crystal & space group & functional & result & lab value \\
\hline
TbTiSi & P4/nmm, no. 129 & r2SCAN & C11 148 GPa; C12 84.5 GPa; C13 48.0 GPa; C33 176 GPa; C44 60.6 GPa; C66 94.9 GPa & - \\
Sr$_2$AlHO$_3$ & I4mm, no. 107 & r2SCAN & energy spacing of the two uppermost valence bands 1.02 eV & - \\
ordered La$_3$GeSe$_{1.5}$S$_{0.5}$ & C2/m, no. 12 & r2SCAN+rVV10 & ρλ figure of merit along the worst transport axis 30.0 ×10⁻¹⁶ Ω m² & - \\
CrThSe$_3$ & Pnma, no. 62 & r2SCAN & m$_e$* along b 1.0 m0; effective mass of electrons along the crystallographic c axis 1.1 m0; electron effective mass m$_e$* along the a direction 8.6 m0 & - \\
Al$_2$(Se$_2$O$_5$)(SeO$_3$)$_2$ & Pc, no. 7 & HSE06 & calculated VBM–CBM gap 4.71 eV & - \\
Y$_2$MnNi$_3$Ga$_4$ & P-4m2, no. 115 & r2SCAN & electric field gradient (EFG) V$_{zz}$ at yttrium nuclei 4.22 ×10²¹ V/m²; asymmetry parameter η of the Y EFG tensor 0.44; electric field gradient (EFG) V$_{zz}$ at manganese nuclei 0.35 ×10²¹ V/m²; asymmetry parameter η of the Mn EFG tensor 0.78; magnitude of C$_Q$(Mn) 2.76 MHz; highest NQR transition frequency for Mn 0.758 MHz & - \\
InGaSe3 & Cmc21 & r2SCAN+rVV10 & C11 96.9 GPa; C12 19.7 GPa; C13 26.8 GPa; C22 37.9 GPa; C23 10.9 GPa; C33 108 GPa & - \\
Zr3Mn2Ga & P4/mmm & r2SCAN & ε″ (interband, 0.5 eV) 59; ε″ (interband, 0.75 eV) 46; ε″ (interband, 1 eV) 40; ε″ (interband, 1.25 eV) 34; ε″ (interband, 1.5 eV) 39; ε″ (interband, 2 eV) 25 & - \\
Rh3PdGe4 & Pm & r2SCAN & ⟨ε$_2$^inter⟩ (800–2500 nm) 15 & - \\
CaNi$_5$P$_2$ & Immm, no. 71 & r2SCAN & J$_s$ 0.065 T; spin polarization P at the Fermi energy -9 % & - \\
Sr6ZrO8 & Fm-3m & r2SCAN & electron DOS mass m$_{de}$ 0.69 m0; conduction band effective density of states N$_c$ at 300 K 1.4e+19 cm^-3; CB1–CB2 separation 0.02 eV; effective mass of a hole (m*$_h$) 2.2 m0; DOS effective mass m*$_{DOS}$ (holes) 11 m0; valence-band effective DOS at 300 K 9.1e+20 cm^-3 & - \\
PON & Cc, no. 9 & r2SCAN & electron DOS mass m$_{de}$ 0.82 m0; conduction band effective density of states N$_c$ at 300 K 1.9e+19 cm^-3; CB1–CB2 separation 0.56 eV; effective mass of a hole (m*$_h$) 2.5 m0; DOS effective mass m*$_{DOS}$ (holes) 2.9 m0; valence-band effective DOS at 300 K 1.3e+20 cm^-3 & - \\
Cr$_3$C$_2$ & Pnma, no. 62 & r2SCAN & E$_{form}$ 0.01 eV/atom & formation enthalpy -21.01 kcal/mol, or -0.1822 eV/atom (orthorhombic) \\
Cd2GeAs4 & Pnma & r2SCAN & effective mass of electrons along the crystallographic c axis 0.10 m0; m$_e$* along b 0.18 m0; electron effective mass m$_e$* along the a direction 0.29 m0 & - \\
K2Tl2HgBr6 & C2/m & r2SCAN + SOC & SOC-corrected r2SCAN band gap 2.19 eV & - \\
HfZrTiNi$_3$PdAs$_4$ & Pm, no. 6 & r2SCAN & density of electronic states at ε$_F$ 0.12 per eV per atom & - \\
BaCa2CdCl8 & P2/m & r2SCAN+rVV10 shifted to the HSE06 gap & energy at which direct absorption first reaches 1 per micrometre 5.69 eV; calculated energy difference ΔE (absorption onset minus band gap) 0.15 eV; energy at which direct absorption first reaches 10 per micrometre 6.18 eV; absorption coefficient at 589 nm from direct transitions 0.00 per μm; maximum theoretical PV efficiency for a 0.5-micrometer-thick absorber (direct absorption only) 0.0 % & - \\
BaAg2Al3 & C2/m & r2SCAN & ρλ figure of merit along the worst transport axis 53.0 ×10⁻¹⁶ Ω m² & - \\
Mg$_5$Ag$_3$ & I4/mcm, no. 140 & r2SCAN & ε″ (interband, 0.5 eV) 94; ε″ (interband, 0.75 eV) 89; ε″ (interband, 1 eV) 90; ε″ (interband, 1.25 eV) 66; ε″ (interband, 1.5 eV) 49; ε″ (interband, 2 eV) 17 & - \\
SrBiO$_3$ & C2/c, no. 15 & r2SCAN & energy spacing of the two uppermost valence bands 0.12 eV & - \\
KPt$_2$S$_3$ & R-3m, no. 166 & r2SCAN & electron DOS mass m$_{de}$ 1.3 m0; conduction band effective density of states N$_c$ at 300 K 3.6e+19 cm^-3; CB1–CB2 separation 0.46 eV; effective mass of a hole (m*$_h$) 1.7 m0; DOS effective mass m*$_{DOS}$ (holes) 7.7 m0; valence-band effective DOS at 300 K 5.3e+20 cm^-3 & - \\
AgGa$_2$S$_4$ & P-42m, no. 111 & r2SCAN & real relative permittivity (n² − k²) at 633 nm 3.1; ε$_2$ at 633 nm 1.8 & - \\
ZrCuAu$_2$Zn$_2$ & P-3m1, no. 164 & r2SCAN & mean Bader effective charge Q$_B$ of Zr 1.76 e; mean Bader effective charge Q$_B$ of Cu -0.03 e; mean Bader effective charge Q$_B$ of Au -1.21 e; mean Bader effective charge Q$_B$ of Zn 0.34 e & - \\
PbTbCuSe3 & Pnma & r2SCAN & energy spacing of the two uppermost valence bands 0.00 eV & - \\
Ti$_{45}$Se$_{16}$ & C2/m, no. 12 & r2SCAN & compression modulus 128 GPa & - \\
CdZnMnTe$_3$ & Imm2, no. 44 & r2SCAN+rVV10 & VB1–VB2 splitting in the spin channel of the VBM 0.00 eV & - \\
InGeSbO6 & P42nm & r2SCAN & atomic volume 11.2 A^3/atom & - \\
C$_{10}$H$_6$Cl$_6$N$_2$Zn & P-4b2, no. 117 & r2SCAN+rVV10 shifted to the HSE06 gap & refractive index at 589 nm (E ⊥ c) 1.97; refractive index along the c axis at 589 nm 1.70 & - \\
CaCuMg14O16 & Pmmm & r2SCAN & electron effective mass m$_e$* along the a direction 1.9 m0; m$_e$* along b 13 m0 & - \\
perovskite LaZrO$_2$N & - & r2SCAN & electric field gradient (EFG) V$_{zz}$ at nitrogen nuclei -2.47 ×10²¹ V/m²; asymmetry parameter η of the N EFG tensor 0.54; magnitude of C$_Q$(N) 1.22 MHz; highest NQR transition frequency for N 1.08 MHz & - \\
ErTi2Ga4 & I4/mmm & r2SCAN & electric field gradient (EFG) V$_{zz}$ at titanium nuclei -2.50 ×10²¹ V/m²; asymmetry parameter η of the Ti EFG tensor 0.00; magnitude of C$_Q$(Ti) 14.9 MHz; highest NQR transition frequency for Ti 3.20 MHz; electric field gradient (EFG) V$_{zz}$ at gallium nuclei -6.65 ×10²¹ V/m²; asymmetry parameter η of the Ga EFG tensor 0.37 & - \\
HfPt2Au & Pmmn & r2SCAN & calculated energy gap including spin-orbit interaction 0.00 eV & - \\